bare W(110), tetrakis(dimethylamido)zirconium adsorbed on a full inhibitor layer of butanethiol (bound by BuSH → C4H9S* + ½ H2; 6.1 per nm²), 1.48 nm² cell, gas at 10 Pa
functional: transition-state theory on rev-vdW-DF2//r²SCAN+rVV10
remark: not checked against measurements; with estimated vibrations
log10 of the equilibrium fractional coverage by the intact molecule, ignoring reactions (250 °C): -11.8

amorphous Si3N4 with 4.3 NH2 and 4.3 NH per nm², H2O adsorbed on a full inhibitor layer of 1,2,4-triazole (bound by triazole + NH2* → C2H2N3* + NH3; 3.4 per nm²), 1.16 nm² cell, gas at 10 Pa
functional: transition-state theory on rev-vdW-DF2//r²SCAN+rVV10
remark: r2SCAN+rVV10 missed its lab check on layers' densities and losses; one patch of a glass that a learned potential made; the slab has a lower form
log10 of the equilibrium fractional coverage by the intact molecule, ignoring reactions (250 °C): -6.0

amorphous HfO2 with 6.7 OH/nm², tris(cyclopentadienyl)lanthanum adsorbed on a full inhibitor layer of (dimethylamino)trimethylsilane (bound by SiMe3(NMe2) + H* → SiC3H9* + C2H7N; 2.5 per nm²), surface cell area 1.19 nm², p = 10 Pa
functional: transition-state theory on HSE06-D3(BJ)//r²SCAN+rVV10
remark: not checked against measurements; one patch of a glass that a learned potential made; with estimated vibrations
log10 of the equilibrium fractional coverage by the intact molecule, ignoring reactions (250 °C): -2.6

methylated amorphous SiO2 (a model of SiOCH), with 2.8 Si-CH3 and 1.4 OH per nm², carrying the product of O-H* + Mo(NMe2)4 → O-Mo(NMe2)3* + HNMe2, H2 adsorbed, 1.45 nm² cell, gas at 10 Pa
functional: transition-state theory on ωB97M-V//r²SCAN+rVV10
remark: not checked against measurements; a bond of the adsorbed molecule is much longer than in the gas; one patch of a glass that a learned potential made; the slab may have a lower form
log10 of the equilibrium fractional coverage by the intact molecule, ignoring reactions (250 °C): -11.9

bare ruthenium(0001), (tert-butylimido)tris(dimethylamido)tantalum adsorbed on a full inhibitor layer of (dimethylamino)trimethylsilane (bound by SiMe3(NMe2) → SiC5H14N* + ½ H2; 1.9 per nm²), surface cell area 1.57 nm², p = 10 Pa
functional: transition-state theory on optB88-vdW//r²SCAN+rVV10
remark: not checked against measurements; with estimated vibrations
log10 of the equilibrium fractional coverage by the intact molecule, ignoring reactions (250 °C): -7.5

clean TiN(100) surface, dicobalt hexacarbonyl tert-butylacetylene adsorbed on a full inhibitor layer of butanethiol (bound by BuSH → C4H9S* + ½ H2; 5.6 per nm²), surface cell area 1.78 nm², p = 10 Pa
functional: transition-state theory on rev-vdW-DF2//r²SCAN+rVV10
remark: not checked against measurements; its electronic state is in doubt; the reference layer relaxed to a lower form; with estimated vibrations
log10 of the equilibrium fractional coverage by the intact molecule, ignoring reactions (250 °C): -11.0

bare copper(111), HfCl4 adsorbed on a full inhibitor layer of 1,2-ethanedithiol (bound by ethanedithiol → C2H5S2* + ½ H2; 6.1 per nm²), surface cell area 1.48 nm², p = 10 Pa
functional: transition-state theory on r²SCAN+rVV10
remark: not checked against measurements; with estimated vibrations
log10 of the equilibrium fractional coverage by the intact molecule, ignoring reactions (250 °C): -6.4

amorphous WO3 with 4.1 OH per nm² (a model of tungsten's native oxide), carrying the product of O-H* + Ru(dmbd)(CO)3 → O-Ru(CO)3(dmbd·H)*, H2 adsorbed, 1.46 nm² cell, gas at 10 Pa
functional: transition-state theory on rev-vdW-DF2//r²SCAN+rVV10
remark: not checked against measurements; one patch of a glass that a learned potential made
log10 of the equilibrium fractional coverage by the intact molecule, ignoring reactions (250 °C): -7.7

4H-SiC(0001), with one H on each top Si atom, methoxo(methyl)bis(methylcyclopentadienyl)hafnium adsorbed, 0.98 nm² cell, gas at 10 Pa
functional: transition-state theory on optB88-vdW//r²SCAN+rVV10
remark: not checked against measurements; on the hexagonally stacked one of this polytype's two terraces
log10 of the equilibrium fractional coverage by the intact molecule, ignoring reactions (250 °C): -6.7

native cobalt oxide, modelled as wurtzite CoO(0001) with 5.7 bridging OH/nm², MoO2Cl2 adsorbed on a full inhibitor layer of acetylacetone (enol) (bound by Hacac + OH* → C5H7O2* + H2O; 2.8 per nm²), surface cell area 1.40 nm², p = 10 Pa
functional: transition-state theory on rev-vdW-DF2//r²SCAN+rVV10
remark: not checked against measurements; this method nearly closes the oxide's gap; with estimated vibrations
log10 of the equilibrium fractional coverage by the intact molecule, ignoring reactions (400 °C): 0.0